Calculated properties

Calculations on the point defect Ga_W in 2H-WS2 (space group P63/mmc) (with the pure elements as reservoirs) with HSE (remark: a hybrid suits this metal reservoir poorly; not checked against measurements) yield a formation energy with Fermi level at valence band top (charge -2) of 6.27 eV.

Calculations on tantalum impurity atoms dissolved in Ti5Si3 (titanium silicide) (space group P63/mcm) (rich limits set by the pure elements or spontaneous vacancies, ignoring other compounds) with PBEsol on r2SCAN geometries (remark: the same calculation in r2SCAN missed its lab check) yield an equilibrium activation energy of diffusion by Ti vacancies, from its most stable site (Ti-rich) of 6.08 eV and an equilibrium activation energy of diffusion by Ti vacancies, from its most stable site (Si-rich) of 4.74 eV.

With r²SCAN, we obtain for O at the Cu(111)/Ta-terminated rock-salt TaN(111) coincidence interface (most stable site, one solute atom per 0.72 nm², matched at 13:9 surface cells, rotated by 13.9°, TaN strained by -2.3% and -2.3%) (remark: an idealized interface, with no sites tried inside the TaN; the partner has distorted) a shortest O-Ta distance from the solute of 2.05 Å, a shortest O-Cu distance from the solute of 2.05 Å, a shortest O-N distance from the solute of 2.56 Å, a Bader charge of the O solute of -1.29 e and a Voronoi volume of the O solute of 10.1 Å³.

With r2SCAN-D4//ωB97X-D3(BJ), we obtain for the gas-phase electron-impact dissociative ionization CHFBr + e⁻ → H⁺ + CFBr + 2e⁻ (remark: not checked against measurements) a thermochemical threshold energy at 0 K of 17.00 eV.

With PW6B95-D3(BJ)//ωB97X-D3(BJ), we obtain for the gas-phase abstraction pathway from ZrCl4 + SiH3 to ZrCl3 + SiH3Cl (remark: the same calculation in ωB97M-V missed its lab check on activation energies; the saddle lies below the separated products) an activation enthalpy at 298 K (from separated reactants, doublet path) of 4.3 kJ/mol.

With binary-encounter-Bethe (BEB) theory on Hartree-Fock orbitals with an ωB97M-V threshold, we obtain for gaseous Zr(CH2tBu)Cl3 (name: trichloro(neopentyl)zirconium) (remark: not checked against measurements; Hartree-Fock's electronic state may differ from DFT's) a total electron-impact ionization cross section at 10 eV of 0.0530 Å², a total electron-impact ionization cross section at 12 eV of 0.335 Å², a total electron-impact ionization cross section at 15 eV of 2.31 Å², a total electron-impact ionization cross section at 20 eV of 8.32 Å², a total electron-impact ionization cross section at 30 eV of 16.7 Å² and a total electron-impact ionization cross section at 50 eV of 23.8 Å².

With r2SCAN with HSE06 band edges, we obtain for the point defect Li_Si in beta-SiC (in the growth that favours it most, with chemical potentials relative to the elements of -0.17 eV for Li and -0.58 eV for Si) (remark: an unsure finite-size correction; not checked against measurements) a formation energy with Fermi level at valence band top (charge -3) of 10.73 eV.

Calculations on the point defect Zr_Ge in argutite (GeO2) with r²SCAN yield a distance from the Zr atom to its nearest neighbour, O (charge +1) of 1.94 Å, a displacement of the Zr atom from the lattice site (charge +1) of 0.32 Å, a distance from the Zr atom to its nearest neighbour, O (charge 0) of 2.03 Å and a displacement of the Zr atom from the lattice site (charge 0) of 0.01 Å.

With B2GP-PLYP-D3(BJ)//ωB97X-D3(BJ), we obtain for the gas-phase dissociative electron attachment e⁻ + W(NtBu) → W⁻ + NtBu (remark: not checked against measurements; spin-contaminated) a thermochemical threshold energy at 0 K of 4.81 eV.

Calculations on polar orthorhombic (Pca21) HfO2 with La on 6.25% of the cation sites and compensating vacancies on 1.56% of the O sites (stress-free, one quasi-random Hf30La2O63 cell, uniform polarization reversal with oxygen crossing the cation planes, through Pbcm) with r2SCAN+rVV10 yield a mean travel of the anions relative to the cations of 0.694 Å and an effective charge of an anion over its travel of -2.05 e.

With PBE0-D3(BJ)//ωB97X-D3(BJ), we obtain for the gas-phase protolysis WH2Cp2 + N2H4 → WH2(NH2NH)Cp + CpH (remark: the same calculation in ωB97M-V missed its lab check on activation energies) an activation enthalpy at 298 K (from separated reactants, singlet path) of 144.3 kJ/mol.

Calculations on an O atom (bonded to C; one of 2 alike) of intact adsorbed CoCp(CO)2 on clean (100) surface of silicon with p(2×2) ordering of buckled dimers (coverage 0.85 per nm²) with r2SCAN on r2SCAN+rVV10 geometries (remark: partly dissociated, with a bond stretched by over 18%; less sure, as electrons probably drifted into a level that the hole pulls down) yield a Bader charge of O (with the core hole, counting its charge) of -0.69 e and an adsorbate's gain of Bader electrons with the core hole (which overstates the charge transfer) of 0.37.

With r2SCAN+rVV10, we obtain for the etch step *AlBr + *Br → AlBr2(g) (the Al is an adatom, and takes Br from the terrace) on (110) NiAl with 1.1 Br nm⁻² on its terrace (0.92 nm² cell) (remark: not checked against measurements; the open-shell product is less sure) a reaction energy (to the separated products) of 3.11 eV and a desorption energy of the gaseous product of 3.22 eV.

With a collision-limit estimate on PBE0-D3(BJ) with Lindemann falloff, we obtain for the gas-phase reaction Zn(C2H5)I → Zn(C2H5) + I (remark: not checked against measurements) a log10 of an upper bound on the rate constant in s⁻¹ (300 °C, in 100 Pa of N2) of -13.1.

Calculations on the reaction Si-O + H2O → Si-OH + H-O of one molecule with one Si-O bond in amorphous SiO2 (densified) (at one 1.61 Å bond picked as typical, with the attacked Si bonded to 4 O, and the leaving O to 2 Si at an angle of 143° to the bond, with the molecule beside it, before it reacts) with r2SCAN+rVV10 (remark: the glass is a bond-switching model; other bonds change too) yield a Bader charge of the attacked Si of 3.28 e, a Bader charge of the leaving O of -1.63 e, a Bader charge of the molecule's O of -1.33 e and a Bader charge of the transferred H of 0.66 e.

Calculations on a single N adatom on bare θ-TaN(0001), ending in Ta with RPBE (remark: not checked against measurements) yield an adsorption energy from the free atom (negative if bound) of -7.385 eV.

Calculations on gaseous IrO2 (name: iridium dioxide) with ωB97X-D3(BJ) yield a zero-point energy of 0.137 eV.

Calculations on gaseous Ge(OH)(OtBu) (name: (tert-butoxo)(hydroxo)germanium) with ωB97X-D3(BJ) yield a Hirshfeld charge on the Ge atom of 0.37 e, a Hirshfeld charge on the hydroxo ligand of -0.19 e and a Hirshfeld charge on the tert-butoxo ligand of -0.18 e.

Calculations on H loss from cyclo[CH(O)CH2CH2CHCHCH2CH2CH]* to the surface, giving cyclo[CCH(O)CH2CH2CHCHCH2CH2]* + H*, on Ir(111) with harmonic transition-state theory on optB88-vdW//rev-vdW-DF2 (remark: the same calculation in rev-vdW-DF2 missed its lab check on barriers) yield a log10 of the forward rate constant in s⁻¹ (200 °C) of 11.1, a log10 of the forward rate constant in s⁻¹ (300 °C) of 11.5, a log10 of the forward rate constant in s⁻¹ (400 °C) of 11.8 and a log10 of the backward rate constant in s⁻¹ (300 °C, per site at unit coverages) of 7.0.

Calculations on gaseous Ir(hfac)⁻ (doublet, anion of: (hexafluoroacetylacetonato)iridium) with ωB97M-V//ωB97X-D3(BJ) (remark: spin-contaminated) yield an electronic energy of the quartet relative to the doublet of 0.38 eV.

With transition-state theory on RPBE with PBEsol's prefactor, we obtain for one adsorbed Rh atom at a B-type step (triangular microfacet) of Rh(111) with an alternating Rh–In step edge (remark: the same calculation in r2SCAN+rVV10 missed its lab check on barriers; the adatom is metastable, as it's lower once it enters or rearranges the surface; the added element's arrangement is assumed) a rate per path of hopping on the terrace (25 °C) of 2.2e+09 s⁻¹, a rate per path of hopping on the terrace (100 °C) of 8.8e+09 s⁻¹, a rate per path of hopping on the terrace (250 °C) of 4.3e+10 s⁻¹ and a rate per path of hopping on the terrace (400 °C) of 1e+11 s⁻¹.

With HSE06 ΔSCF, we obtain for an O atom (bonded to 2 Si at 1.61 to 1.62 Å with an angle of 161°; 6.2 Å into the amorphous SiO2 from the interface) in a stack of non-crystalline Al2O3 layer over a non-crystalline SiO2 underlayer (remark: atoms' shifts narrowly missed their lab check; one small model of the interface; includes this model's interface dipole) a core-level O 1s binding-energy shift (relative to the mean line inside the amorphous Al2O3) of 0.48 eV.

Calculations on a Si dangling bond (backed by two Si and one O) with added F near the interface of HfO2/SiO2 on Si(001) (0.5 Å into the Si from interface 4, the lower (001) face of Si against SiO2) with HISS (remark: one site in one model; shallow levels aren't counted; a lower structure may be missing) yield a stable charge across the gap of Si of 0.00 e.

Calculations on gaseous Mo(PH3) (name: (phosphine)molybdenum) with r2SCAN-D4//ωB97X-D3(BJ) (remark: not checked against measurements; the ion is at best metastable) yield an anion vertical detachment energy of 0.23 eV.